At the rev-vdW-DF2 level, CH3OH* → CH2OH* + H* on Rh(100) (remark: not checked against measurements) shows a reaction energy relative to isolated adsorbed species, without coadsorbate interactions of -0.23 eV.
At the RPBE//rev-vdW-DF2 level, the reaction of adsorbed TiBr4 with adsorbed SiI3 to adsorbed TiBr3 and adsorbed SiBrI3 on Si-terminated C49-TiSi2(021) (axes a < c < b) (remark: this method puts whole depositions too far uphill; an adsorbed state has a lower form, perhaps behind a barrier; the surface itself rearranges; an adsorbate has partly split) shows a reaction energy relative to isolated adsorbed species, without coadsorbate interactions of 0.23 eV.
At the r2SCAN+rVV10//rev-vdW-DF2 level, the surface reaction H2O* + Cl* ⟶ HCl* + OH* on the Al/Ru-terminated RuAl(110) slab (remark: not checked against measurements; the slab's lower magnetic state isn't used) shows a reaction energy relative to isolated adsorbed species, without coadsorbate interactions of 0.84 eV.
According to r2SCAN+rVV10//rev-vdW-DF2, the Langmuir–Hinshelwood step acac(a) + CH3CH2OH(a) → Hacac(a) + CH3CH2O(a) over Pt(111) (Hacac: acetylacetone (enol), acac: acetylacetonate) (remark: not checked against measurements) has a reaction energy relative to isolated adsorbed species, without coadsorbate interactions of 0.03 eV.
According to optB88-vdW//rev-vdW-DF2, ligand loss from adsorbed Al(N(CH3)2)3Br to adsorbed Al(N(CH3)2)2Br plus adsorbed N(CH3)2 on D0₂₃ ZrAl3(110) with Al termination (remark: this method puts whole depositions too far uphill) has a reaction energy relative to isolated adsorbed species, without coadsorbate interactions of -1.17 eV.
According to r2SCAN+rVV10, the reaction C3H7* → H* + C3H6(g) (β-hydride elimination; the group's β H atom goes to a surface Ge atom that is two bonds from its site) at the two atoms of one dimer (Ge-C3H7 and Ge-H) on otherwise clean Si(001)-2×1, with its top layer of Ge (2.36 nm² cell) (remark: not checked against measurements; a state with two lone dangling bonds may have a lower, spin-polarized form) has a reaction energy to the separated products of 1.87 eV, a reaction energy to the adsorbed products, before desorption of 1.06 eV and an E_des of the gas-phase product of 0.81 eV.
According to RPBE//rev-vdW-DF2, AlHCl2* → AlCl2* + H* on Co(0001) (remark: this method puts whole depositions too far uphill; a bond is so stretched that an adsorbate may be little more than its pieces) has a reaction energy relative to isolated adsorbed species, without coadsorbate interactions of -0.91 eV.
According to r2SCAN+rVV10//rev-vdW-DF2, the reaction Ir(cod)(Cp)* → Ir(cod)* + (Cp)* on Ir(211) (cod: 1,5-cyclooctadiene) (remark: this method puts whole depositions too far uphill; an adsorbate's ring lies on the surface, and has nearly left its metal) has a reaction energy relative to isolated adsorbed species, without coadsorbate interactions of -2.07 eV.
At the r2SCAN+rVV10 level, the etch step (*Ge)2GeBr2 + HCl(g) → (*Ge)GeBr2Cl + *GeH (HCl breaking the Ge-Ge back bond; once the site has reacted with 1 Br2) on Ge(111) with one Br bonded to every outermost Ge atom (1.25 nm^2 surface supercell) (remark: not checked against measurements; an adsorbed atom starts beneath the surface; includes the strain of a crowded layer; other bonds change too; the path was followed in a higher electronic state) shows a reaction energy with the separated reactants as the zero of energy of -1.70 eV.
At the r2SCAN+rVV10//rev-vdW-DF2 level, the reaction Hf(CpH)(NH2)CpCl* → Hf(CpH)(NH2)(Cp)* + Cl* on Hf/N-terminated HfN(100) (remark: this method puts whole depositions too far uphill) shows a reaction energy relative to isolated adsorbed species, without coadsorbate interactions of 0.01 eV.
According to rev-vdW-DF2, adsorbed COOH → adsorbed CO2 + adsorbed H on θ-CuAl2(101) with Al/Cu termination (remark: not checked against measurements) has a reaction energy relative to isolated adsorbed species, without coadsorbate interactions of -0.31 eV.
At the r2SCAN+rVV10//rev-vdW-DF2 level, the reaction Hf(N(CH3)2)(Cp)* → Hf(N(CH3)2)* + (Cp)* on Si-terminated HfSi(210) (axes b < c < a) (remark: this method puts whole depositions too far uphill) shows a reaction energy relative to isolated adsorbed species, without coadsorbate interactions of 1.69 eV.